hexagonal germanium dioxide, pair made of substitutional hafnium on the germanium site and substitutional nitrogen on the oxygen site (HfGe–NO), charge +1, spin 1, about C1 symmetry, nucleus: O with 2 Ge at 1.74 Å, 3.04 Å from the atom with the most spin
functional: HSE06
smallest-magnitude principal value of the ¹⁷O hyperfine tensor: -2.79 MHz
principal component of A(¹⁷O) with the second-largest magnitude: -2.86 MHz
¹⁷O A-tensor eigenvalue of largest magnitude: -6.21 MHz
core contribution to the ¹⁷O Fermi contact term: 0.64 MHz

alpha-Al2O3 (space group R-3c), F on O's site next to F on O's site, charge +1, spin 1/2, about C2 symmetry, nucleus: O with 4 Al at 1.85 to 2.00 Å, 3.64 Å from the atom with the most spin
functional: HSE06
remark: this charge is never the stable one
smallest-magnitude principal value of the ¹⁷O hyperfine tensor: -11.9 MHz
principal component of A(¹⁷O) with the second-largest magnitude: -12.0 MHz
¹⁷O A-tensor eigenvalue of largest magnitude: -15.7 MHz
core contribution to the ¹⁷O Fermi contact term: 0.55 MHz

anatase (titanium dioxide), substitutional nickel on the titanium site (NiTi), charge -2, spin 1, about D2d symmetry, nucleus: O with 2 Ti at 1.83 to 1.91 Å and 1 Ni at 2.01 Å, 2.01 Å from the atom with the most spin, mean of 4 alike
functional: HSE06
smallest-magnitude principal value of the ¹⁷O hyperfine tensor: -19.8 MHz
principal component of A(¹⁷O) with the second-largest magnitude: -20.1 MHz
¹⁷O A-tensor eigenvalue of largest magnitude: -28.8 MHz
core contribution to the ¹⁷O Fermi contact term: 1.52 MHz

m-hafnium oxide, pair made of substitutional niobium on the hafnium site and a fluorine interstitial defect (Nb_Hf–F_i), charge -2, spin 1, about C1 symmetry, nucleus: O with 3 Hf at 2.14 to 2.25 Å and 1 Nb at 2.19 Å, 2.19 Å from the atom with the most spin
functional: HSE06
smallest-magnitude principal value of the ¹⁷O hyperfine tensor: 0.24 MHz
principal component of A(¹⁷O) with the second-largest magnitude: -2.68 MHz
¹⁷O A-tensor eigenvalue of largest magnitude: 4.88 MHz
core contribution to the ¹⁷O Fermi contact term: 1.23 MHz

hexagonal lanthanum oxide, pair made of substitutional aluminum on the lanthanum site and substitutional zirconium on the lanthanum site (AlLa–ZrLa), charge 0, spin 1/2, about Cs symmetry, nucleus: O with 1 Al at 1.84 Å, 1 Zr at 2.20 Å and 2 La at 2.49 Å, 2.2 Å from the atom with the most spin
functional: HSE06
remark: this charge is never the stable one
smallest-magnitude principal value of the ¹⁷O hyperfine tensor: -6.95 MHz
principal component of A(¹⁷O) with the second-largest magnitude: -7.13 MHz
¹⁷O A-tensor eigenvalue of largest magnitude: -10.7 MHz
core contribution to the ¹⁷O Fermi contact term: 0.23 MHz

rock salt magnesium oxide, pair made of substitutional sodium on the magnesium site and substitutional sodium on the magnesium site (NaMg–NaMg), charge 0, spin 1, about D2h symmetry, nucleus: O with 6 Mg at 2.11 to 2.20 Å, 2.65 Å from the atom with the most spin, mean of 2 alike
functional: HSE06
remark: HSE06, which gave the structure, may spread the hole too far
smallest-magnitude principal value of the ¹⁷O hyperfine tensor: 6.08 MHz
principal component of A(¹⁷O) with the second-largest magnitude: 6.10 MHz
¹⁷O A-tensor eigenvalue of largest magnitude: -47.5 MHz
core contribution to the ¹⁷O Fermi contact term: 15.2 MHz

monoclinic ZrO2 (space group P21/c), Ir on Zr's site, charge 0, spin 1/2, about C1 symmetry, nucleus: O with 1 Ir at 1.98 Å and 2 Zr at 2.08 to 2.11 Å, 1.98 Å from the atom with the most spin
functional: HSE06
smallest-magnitude principal value of the ¹⁷O hyperfine tensor: 1.01 MHz
principal component of A(¹⁷O) with the second-largest magnitude: 3.79 MHz
¹⁷O A-tensor eigenvalue of largest magnitude: -11.1 MHz
core contribution to the ¹⁷O Fermi contact term: 1.75 MHz

tetragonal strontium titanate (space group I4/mcm), substitutional cobalt on the titanium site (CoTi), charge -1, spin 2, about C1 symmetry, nucleus: O with 1 Co at 1.85 Å, 1 Ti at 2.05 Å and 3 Sr at 2.64 to 2.78 Å, 1.85 Å from the atom with the most spin
functional: HSE06
remark: the ground state is unsure; some of the distortion may be the host's own
smallest-magnitude principal value of the ¹⁷O hyperfine tensor: -17.1 MHz
principal component of A(¹⁷O) with the second-largest magnitude: -17.4 MHz
¹⁷O A-tensor eigenvalue of largest magnitude: -22.9 MHz
core contribution to the ¹⁷O Fermi contact term: 9.34 MHz

bixbyite In2O3 (space group Ia-3), N on O's site next to Sn on In's site, charge +1, spin 1/2, on the In site with 6 O at a mean 2.18 Å, about C1 symmetry, nucleus: O with 4 In at 2.16 to 2.23 Å, 2.81 Å from the atom with the most spin
functional: HSE06
smallest-magnitude principal value of the ¹⁷O hyperfine tensor: -4.11 MHz
principal component of A(¹⁷O) with the second-largest magnitude: -4.48 MHz
¹⁷O A-tensor eigenvalue of largest magnitude: -28.4 MHz
core contribution to the ¹⁷O Fermi contact term: 6.64 MHz

ordered Hf0.5Zr0.5O2 (space group Pc), pair made of substitutional tantalum on the hafnium site and substitutional yttrium on the hafnium site (TaHf–YHf), polar orthorhombic phase, Hf and Zr in alternate (001) planes, charge +1, spin 1/2, about C1 symmetry, nucleus: O with 2 Hf at 2.06 to 2.11 Å and 1 Zr at 2.18 Å, 2.71 Å from the atom with the most spin
functional: HSE06
remark: a lower, rearranged state exists
smallest-magnitude principal value of the ¹⁷O hyperfine tensor: 0.84 MHz
principal component of A(¹⁷O) with the second-largest magnitude: 1.05 MHz
¹⁷O A-tensor eigenvalue of largest magnitude: -21.1 MHz
core contribution to the ¹⁷O Fermi contact term: 6.15 MHz

rutile SnO2 (space group P42/mnm), Pd on Sn's site, charge -1, spin 1/2, about C2h symmetry, nucleus: O with 1 Pd at 2.03 Å and 2 Sn at 2.05 Å, 2.03 Å from the atom with the most spin, mean of 2 alike
functional: HSE06
smallest-magnitude principal value of the ¹⁷O hyperfine tensor: -19.5 MHz
principal component of A(¹⁷O) with the second-largest magnitude: -19.8 MHz
¹⁷O A-tensor eigenvalue of largest magnitude: -26.7 MHz
core contribution to the ¹⁷O Fermi contact term: 1.06 MHz

alpha-quartz SiO2 (space group P3221), Ag on Si's site, charge +1, spin 1, about C1 symmetry, nucleus: O with 1 Si at 1.70 Å and 1 Ag at 2.23 Å, with the most spin
functional: HSE06
remark: a lower, rearranged state exists; may be spin-contaminated
smallest-magnitude principal value of the ¹⁷O hyperfine tensor: 33.2 MHz
principal component of A(¹⁷O) with the second-largest magnitude: 40.3 MHz
¹⁷O A-tensor eigenvalue of largest magnitude: -161 MHz
core contribution to the ¹⁷O Fermi contact term: 57.8 MHz